tetragonal CuRuHfSc [P4mm, tetragonal] by DFT-r2SCAN => Im ε_inter at ħω = 3 eV 11, Im ε_inter at ħω = 5 eV 11
orthorhombic Ru₃Ta₅ [Cmmm, orthorhombic] by DFT-r2SCAN => Im ε_inter at ħω = 3 eV 24, Im ε_inter at ħω = 5 eV 14
tetragonal GaTa₃ [I-4, tetragonal] by DFT-r2SCAN => Im ε_inter at ħω = 3 eV 17, Im ε_inter at ħω = 5 eV 11
La6Ru2In [C2/m] by DFT-r2SCAN => Im ε_inter at ħω = 3 eV 14, Im ε_inter at ħω = 5 eV 6.6
orthorhombic Zn₄Ag₄Ba₃ [Immm, orthorhombic] by DFT-r2SCAN => Im ε_inter at ħω = 0.5 eV 90, Im ε_inter at ħω = 0.75 eV 59, Im ε_inter at ħω = 1 eV 35, Im ε_inter at ħω = 1.25 eV 25, Im ε_inter at ħω = 1.5 eV 20, Im ε_inter at ħω = 2 eV 11
tetragonal Zn₂Pd₅ScCa₂ [P4/mbm, tetragonal] by DFT-r2SCAN => Im ε_inter at ħω = 3 eV 6.6, Im ε_inter at ħω = 5 eV 6.4
rhombohedral In₂Zn₂Ca₂Sr [R-3m, rhombohedral] by DFT-r2SCAN => Im ε_inter at ħω = 3 eV 10, Im ε_inter at ħω = 5 eV 3.4
Li5Sn2 [R-3m] by DFT-r2SCAN => Im ε_inter at ħω = 0.5 eV 10, Im ε_inter at ħω = 0.75 eV 7.8, Im ε_inter at ħω = 1 eV 9.1, Im ε_inter at ħω = 1.25 eV 9.2, Im ε_inter at ħω = 1.5 eV 10, Im ε_inter at ħω = 2 eV 12
tetragonal In₁₂ZrLa₃ [P4/mmm, tetragonal] by DFT-r2SCAN => Im ε_inter at ħω = 3 eV 9.6, Im ε_inter at ħω = 5 eV 8.8
cubic Ni₂₀Nb₃B₆ [Fm-3m, cubic] by DFT-r2SCAN => Im ε_inter at ħω = 3 eV 18, Im ε_inter at ħω = 5 eV 8.7
NiPdNbTe3 [P21/m] by r2SCAN+rVV10 => Im ε_inter at ħω = 0.5 eV 21, Im ε_inter at ħω = 0.75 eV 15, Im ε_inter at ħω = 1 eV 13, Im ε_inter at ħω = 1.25 eV 13, Im ε_inter at ħω = 1.5 eV 15, Im ε_inter at ħω = 2 eV 16
tetragonal AlMgSr₂ [P4/mmm, tetragonal] by DFT-r2SCAN => Im ε_inter at ħω = 3 eV 4.9, Im ε_inter at ħω = 5 eV 2.7
tetragonal Ta₂TiGe₂ [P4/mbm, tetragonal] by DFT-r2SCAN => Im ε_inter at ħω = 3 eV 15, Im ε_inter at ħω = 5 eV 11
tetragonal InAuRhMg [P4mm, tetragonal] by DFT-r2SCAN => Im ε_inter at ħω = 0.5 eV 70, Im ε_inter at ħω = 0.75 eV 59, Im ε_inter at ħω = 1 eV 34, Im ε_inter at ħω = 1.25 eV 22, Im ε_inter at ħω = 1.5 eV 18, Im ε_inter at ħω = 2 eV 10
orthorhombic Sb₃Te [Cmcm, orthorhombic] by r2SCAN+rVV10 => Im ε_inter at ħω = 0.5 eV 98, Im ε_inter at ħω = 0.75 eV 77, Im ε_inter at ħω = 1 eV 70, Im ε_inter at ħω = 1.25 eV 55, Im ε_inter at ħω = 1.5 eV 41, Im ε_inter at ħω = 2 eV 19
orthorhombic Zn₃Y₃Ge₂ [Cmcm, orthorhombic] by DFT-r2SCAN => Im ε_inter at ħω = 3 eV 11, Im ε_inter at ħω = 5 eV 9.0
monoclinic Ag₂Te₂S [C2/m, monoclinic] by r2SCAN+rVV10 => Im ε_inter at ħω = 0.5 eV 22, Im ε_inter at ħω = 0.75 eV 8.9, Im ε_inter at ħω = 1 eV 6.5, Im ε_inter at ħω = 1.25 eV 7.1, Im ε_inter at ħω = 1.5 eV 7.9, Im ε_inter at ħω = 2 eV 7.0
tetragonal Ag₃CoY₄ [P4/mmm, tetragonal] by DFT-r2SCAN => Im ε_inter at ħω = 0.5 eV 58, Im ε_inter at ħω = 0.75 eV 41, Im ε_inter at ħω = 1 eV 19, Im ε_inter at ħω = 1.25 eV 12, Im ε_inter at ħω = 1.5 eV 8.3, Im ε_inter at ħω = 2 eV 8.0
monoclinic BiSnLa₄Se₂ [P2/m, monoclinic] by r2SCAN+rVV10 => Im ε_inter at ħω = 0.5 eV 2.1, Im ε_inter at ħω = 0.75 eV 3.7, Im ε_inter at ħω = 1 eV 7.4, Im ε_inter at ħω = 1.25 eV 9.3, Im ε_inter at ħω = 1.5 eV 9.0, Im ε_inter at ħω = 2 eV 8.2
tetragonal Co₉V₂Nb [P4/mmm, tetragonal] by DFT-r2SCAN => Im ε_inter at ħω = 3 eV 30, Im ε_inter at ħω = 5 eV 6.7
Y3IrAl3SnSi [P-6] by DFT-r2SCAN => Im ε_inter at ħω = 3 eV 16, Im ε_inter at ħω = 5 eV 8.6
ScTiAs2 [R-3m] by DFT-r2SCAN => Im ε_inter at ħω = 0.5 eV 24, Im ε_inter at ħω = 0.75 eV 16, Im ε_inter at ħω = 1 eV 18, Im ε_inter at ħω = 1.25 eV 14, Im ε_inter at ħω = 1.5 eV 14, Im ε_inter at ħω = 2 eV 13
tetragonal AlGa₅Y [P4/mmm, tetragonal] by DFT-r2SCAN => Im ε_inter at ħω = 0.5 eV 108, Im ε_inter at ħω = 0.75 eV 62, Im ε_inter at ħω = 1 eV 49, Im ε_inter at ħω = 1.25 eV 45, Im ε_inter at ħω = 1.5 eV 35, Im ε_inter at ħω = 2 eV 21
Mg3Ag2Ga2 [Immm] by DFT-r2SCAN => Im ε_inter at ħω = 3 eV 9.6, Im ε_inter at ħω = 5 eV 2.5
monoclinic InCuSr [P2₁/m, monoclinic] by DFT-r2SCAN => Im ε_inter at ħω = 0.5 eV 29, Im ε_inter at ħω = 0.75 eV 27, Im ε_inter at ħω = 1 eV 24, Im ε_inter at ħω = 1.25 eV 22, Im ε_inter at ħω = 1.5 eV 21, Im ε_inter at ħω = 2 eV 14
monoclinic TaTiF [Cm, monoclinic] by r2SCAN+rVV10 => Im ε_inter at ħω = 0.5 eV 44, Im ε_inter at ħω = 0.75 eV 43, Im ε_inter at ħω = 1 eV 22, Im ε_inter at ħω = 1.25 eV 20, Im ε_inter at ħω = 1.5 eV 16, Im ε_inter at ħω = 2 eV 14
tetragonal Mo₄TaSi₃ [I4/mcm, tetragonal] by DFT-r2SCAN => Im ε_inter at ħω = 0.5 eV 107, Im ε_inter at ħω = 0.75 eV 60, Im ε_inter at ħω = 1 eV 46, Im ε_inter at ħω = 1.25 eV 43, Im ε_inter at ħω = 1.5 eV 33, Im ε_inter at ħω = 2 eV 23
hexagonal Al₂Pd₃ [P6₃/mmc, hexagonal] by DFT-r2SCAN => Im ε_inter at ħω = 0.5 eV 124, Im ε_inter at ħω = 0.75 eV 51, Im ε_inter at ħω = 1 eV 37, Im ε_inter at ħω = 1.25 eV 31, Im ε_inter at ħω = 1.5 eV 29, Im ε_inter at ħω = 2 eV 21
hexagonal Au₆La₂Ca [P6/mmm, hexagonal] by DFT-r2SCAN => Im ε_inter at ħω = 0.5 eV 53, Im ε_inter at ħω = 0.75 eV 41, Im ε_inter at ħω = 1 eV 25, Im ε_inter at ħω = 1.25 eV 18, Im ε_inter at ħω = 1.5 eV 16, Im ε_inter at ħω = 2 eV 8.5
hexagonal Sc₄P₃Te [P6₃/mmc, hexagonal] by DFT-r2SCAN => Im ε_inter at ħω = 0.5 eV 6.0, Im ε_inter at ħω = 0.75 eV 29, Im ε_inter at ħω = 1 eV 21, Im ε_inter at ħω = 1.25 eV 8.4, Im ε_inter at ħω = 1.5 eV 7.9, Im ε_inter at ħω = 2 eV 9.3
orthorhombic AuAgCs₂ [Amm2, orthorhombic] by DFT-r2SCAN => Im ε_inter at ħω = 0.5 eV 8.6, Im ε_inter at ħω = 0.75 eV 10, Im ε_inter at ħω = 1 eV 9.7, Im ε_inter at ħω = 1.25 eV 8.4, Im ε_inter at ħω = 1.5 eV 9.9, Im ε_inter at ħω = 2 eV 8.0
orthorhombic Ga₃Pt₂Ba [Cmcm, orthorhombic] by DFT-r2SCAN => Im ε_inter at ħω = 0.5 eV 51, Im ε_inter at ħω = 0.75 eV 53, Im ε_inter at ħω = 1 eV 40, Im ε_inter at ħω = 1.25 eV 24, Im ε_inter at ħω = 1.5 eV 21, Im ε_inter at ħω = 2 eV 16